Calculated properties

Na2HgOBr2 (space group Cmcm) was studied in r2SCAN+rVV10 shifted to the HSE06 gap, where its direct optical absorption onset E_onset at 1 μm⁻¹ equals 4.30 eV, its computed E_onset − Eg equals 0.29 eV, its direct optical absorption onset E_onset at 10 μm⁻¹ equals 5.07 eV, its direct contribution to the absorption coefficient at 589 nm equals 0.00 per μm and its theoretical maximum power conversion efficiency of a 0.5 μm thick solar cell from direct absorption equals 0.0 %. Within r2SCAN+rVV10 shifted to the HSE06 gap, CdSnBrCl3 (space group Cmcm) is found to have a direct optical absorption onset E_onset at 1 μm⁻¹ of 3.30 eV, a computed E_onset − Eg of 0.04 eV, a direct optical absorption onset E_onset at 10 μm⁻¹ of 3.38 eV, a direct contribution to the absorption coefficient at 589 nm of 0.00 per μm and a theoretical maximum power conversion efficiency of a 0.5 μm thick solar cell from direct absorption of 2.2 %. Within r2SCAN shifted to the HSE06 gap, Ta3O6N (space group Cm) is found to have a direct optical absorption onset E_onset at 1 μm⁻¹ of 3.98 eV, a computed E_onset − Eg of 0.63 eV, a direct optical absorption onset E_onset at 10 μm⁻¹ of 4.49 eV, a direct contribution to the absorption coefficient at 589 nm of 0.00 per μm and a theoretical maximum power conversion efficiency of a 0.5 μm thick solar cell from direct absorption of 0.2 %. Sr2YPuO6 (space group P21/c) was studied in r2SCAN shifted to the HSE06 gap, where its direct optical absorption onset E_onset at 1 μm⁻¹ equals 3.92 eV, its computed E_onset − Eg equals 0.81 eV, its direct optical absorption onset E_onset at 10 μm⁻¹ equals 5.03 eV, its direct contribution to the absorption coefficient at 589 nm equals 0.00 per μm and its theoretical maximum power conversion efficiency of a 0.5 μm thick solar cell from direct absorption equals 0.5 %. RbNa2TaSe4 (space group I-42m) was studied in r2SCAN+rVV10 shifted to the HSE06 gap, where its direct optical absorption onset E_onset at 1 μm⁻¹ equals 2.90 eV, its computed E_onset − Eg equals 0.02 eV, its direct optical absorption onset E_onset at 10 μm⁻¹ equals 3.19 eV, its direct contribution to the absorption coefficient at 589 nm equals 0.00 per μm and its theoretical maximum power conversion efficiency of a 0.5 μm thick solar cell from direct absorption equals 5.8 %. copper dinitrate (space group Pmn2_1) was studied in r2SCAN shifted to the HSE06 gap, where its direct optical absorption onset E_onset at 1 μm⁻¹ equals 3.97 eV, its computed E_onset − Eg equals 0.01 eV, its direct optical absorption onset E_onset at 10 μm⁻¹ equals 4.23 eV, its direct contribution to the absorption coefficient at 589 nm equals 0.00 per μm and its theoretical maximum power conversion efficiency of a 0.5 μm thick solar cell from direct absorption equals 0.0 %. Within r2SCAN shifted to the HSE06 gap, niobium oxide phosphate (space group Cc) is found to have a direct optical absorption onset E_onset at 1 μm⁻¹ of 5.01 eV, a computed E_onset − Eg of 0.19 eV, a direct optical absorption onset E_onset at 10 μm⁻¹ of 5.33 eV, a direct contribution to the absorption coefficient at 589 nm of 0.00 per μm and a theoretical maximum power conversion efficiency of a 0.5 μm thick solar cell from direct absorption of 0.0 %. Within r2SCAN+rVV10 shifted to the HSE06 gap, Mg2GeI6 (space group P-31m) is found to have a direct optical absorption onset E_onset at 1 μm⁻¹ of 3.60 eV, a computed E_onset − Eg of 0.19 eV, a direct optical absorption onset E_onset at 10 μm⁻¹ of 3.68 eV, a direct contribution to the absorption coefficient at 589 nm of 0.00 per μm and a theoretical maximum power conversion efficiency of a 0.5 μm thick solar cell from direct absorption of 0.9 %. Within r2SCAN shifted to the HSE06 gap, RbPuP2S7 (space group P2_1/c) is found to have a direct optical absorption onset E_onset at 1 μm⁻¹ of 3.19 eV, a computed E_onset − Eg of 0.02 eV, a direct optical absorption onset E_onset at 10 μm⁻¹ of 4.96 eV, a direct contribution to the absorption coefficient at 589 nm of 0.00 per μm and a theoretical maximum power conversion efficiency of a 0.5 μm thick solar cell from direct absorption of 1.9 %. Within r2SCAN shifted to the HSE06 gap, K2NaZnB5O10 (space group C2/c) is found to have a direct optical absorption onset E_onset at 1 μm⁻¹ of 6.18 eV, a computed E_onset − Eg of 0.17 eV, a direct optical absorption onset E_onset at 10 μm⁻¹ of 8.32 eV, a direct contribution to the absorption coefficient at 589 nm of 0.00 per μm and a theoretical maximum power conversion efficiency of a 0.5 μm thick solar cell from direct absorption of 0.0 %. Within r2SCAN shifted to the HSE06 gap, Rb3RuOF5 (space group I4mm) is found to have a direct optical absorption onset E_onset at 1 μm⁻¹ of 3.79 eV, a computed E_onset − Eg of 0.49 eV, a direct optical absorption onset E_onset at 10 μm⁻¹ of 5.88 eV, a direct contribution to the absorption coefficient at 589 nm of 0.00 per μm and a theoretical maximum power conversion efficiency of a 0.5 μm thick solar cell from direct absorption of 0.3 %. Within r2SCAN+U shifted to the HSE06 gap, Ba2CrO4 (space group P2_1/m) is found to have a direct optical absorption onset E_onset at 1 μm⁻¹ of 3.48 eV, a computed E_onset − Eg of 0.02 eV, a direct optical absorption onset E_onset at 10 μm⁻¹ of 3.58 eV, a direct contribution to the absorption coefficient at 589 nm of 0.00 per μm and a theoretical maximum power conversion efficiency of a 0.5 μm thick solar cell from direct absorption of 1.3 %. K4Mg3Cl10 (space group I4/mmm) was studied in r2SCAN+rVV10 shifted to the HSE06 gap, where its direct optical absorption onset E_onset at 1 μm⁻¹ equals 6.55 eV, its computed E_onset − Eg equals 0.43 eV, its direct optical absorption onset E_onset at 10 μm⁻¹ equals 7.47 eV, its direct contribution to the absorption coefficient at 589 nm equals 0.00 per μm and its theoretical maximum power conversion efficiency of a 0.5 μm thick solar cell from direct absorption equals 0.0 %. Within r2SCAN shifted to the HSE06 gap, Ba(ClO4)2·3H2O (space group P6_3/m) is found to have a direct optical absorption onset E_onset at 1 μm⁻¹ of 8.51 eV, a computed E_onset − Eg of 0.80 eV, a direct optical absorption onset E_onset at 10 μm⁻¹ of 8.82 eV, a direct contribution to the absorption coefficient at 589 nm of 0.00 per μm and a theoretical maximum power conversion efficiency of a 0.5 μm thick solar cell from direct absorption of 0.0 %. Within r2SCAN+rVV10 shifted to the HSE06 gap, C24H30N2O6 (space group P1) is found to have a direct optical absorption onset E_onset at 1 μm⁻¹ of 4.06 eV, a computed E_onset − Eg of 0.01 eV, a direct optical absorption onset E_onset at 10 μm⁻¹ of 4.07 eV, a direct contribution to the absorption coefficient at 589 nm of 0.00 per μm and a theoretical maximum power conversion efficiency of a 0.5 μm thick solar cell from direct absorption of 0.0 %. Within r2SCAN shifted to the HSE06 gap, BaMg2V2O8 (space group R-3) is found to have a direct optical absorption onset E_onset at 1 μm⁻¹ of 5.41 eV, a computed E_onset − Eg of 0.08 eV, a direct optical absorption onset E_onset at 10 μm⁻¹ of 5.43 eV, a direct contribution to the absorption coefficient at 589 nm of 0.00 per μm and a theoretical maximum power conversion efficiency of a 0.5 μm thick solar cell from direct absorption of 0.0 %.